formula & symmetry & method & density of states within about 0.4 eV of the Fermi level [states/eV per atom] \\
\hline
CoRu3Sc4 & I4/mmm & DFT-PBEsol & 0.879 \\